Computed values

Within DFT (r2SCAN), Cu3Au-type NiPt3 is found to have a density of states within about 0.4 eV of the Fermi level of 1.201 states/eV per atom and a largest spin moment on one atom of 1.066 μB.
Within PET-OMat-S+D3(BJ) (machine-learned potential), Zr3Si3N8 (R-3m) is found to have a shear modulus (Hill average) of 63.67 GPa, a Young's modulus (Hill average) of 174.2 GPa, an elastic constant C11 of 299.2 GPa, an elastic constant C12 of 181.6 GPa, an elastic constant C13 of 148.3 GPa and an elastic constant C33 of 430.6 GPa.
Sr4As2O (I4/mmm) (+3% uniaxial strain along [110]) was studied in DFT (PBEsol), where its calculated smallest direct gap equals 1.150 eV.
TlInI2 (P4/mmm) was studied in WC, where its mean electron effective mass equals 0.27 m_e.
Mg2GeSiO6 (R3, rhombohedral) was studied in mBJ, where its hole mass (harmonic mean over directions) equals 2.708 m_e.
Mo6CoIr (Pm-3, cubic) (-0.75% biaxial strain in the (111) plane) was studied in DFT (PBE), where its net magnetic moment equals 0.23 μB/atom.
Within DFT (PBE), Li2TaNbS6 (R3, rhombohedral) is found to have a mean electron effective mass of 0.54 m_e.
Au2BiAsO8 (C2, monoclinic) was studied in PW91, where its mean electron effective mass equals 1.44 m_e.